Computed values

We ran DFT-r2SCAN on La<sub>2</sub>Zn<sub>4</sub>In<sub>3</sub>Al (space group P-4m2) and found that its average partial charge on lanthanum by Bader partitioning is 1.44 e, its average partial charge on zinc by Bader partitioning is -0.47 e, its average partial charge on indium by Bader partitioning is -0.45 e and its average partial charge on aluminum by Bader partitioning is 0.35 e.
We ran DFT-r2SCAN on Cs<sub>3</sub>In<sub>3</sub>(PO<sub>4</sub>)<sub>4</sub> (space group C2/c) and found that its calculated E<sub>g</sub>^dir is 4.06 eV.
When CeNi<sub>2</sub>Zn (space group P6<sub>3</sub>/mmc) is calculated with DFT-r2SCAN, the magnetisation μ<sub>0M</sub> is 0.035 T and the spin polarization at the Fermi level is 17 %.
When YNi<sub>2</sub>Al<sub>5</sub> (space group Immm) is calculated with DFT-r2SCAN, the average interband ε₂ between 800 and 2500 nm is 25.